First-principles data

bare Mo(110) as against amorphous SiO2 with 4.1 × 10¹⁴ OH/cm², initial uptake of MoOCl4 after the inhibitor acetylacetone (enol) (100 Pa; a full layer wherever it stays), precursor at 10 Pa; transition-state theory on r2SCAN+rVV10 (no better than guessing on published processes) (remark: this method missed its lab check on sticking probabilities; first steps on ideal surfaces, not a film's selectivity; one patch of a glass that a learned potential made; the slab has a lower form; this approach missed its lab check on selectivity; uptake on Mo(110) may be too high); log10 of the uptake rate on Mo(110) over that on SiO2 (250 °C) 1.2